First-principles data

Q: What does r2SCAN with spin-orbit coupling, by independent particles and with the shift to HSE06's gap give for WMg₂Te₂Cl₄ (No. 156) (gap: HSE06, wavelength: 589, thickness: 500) (remark: rough)?
A: The α_SOC(589 nm) is 11.46 per μm.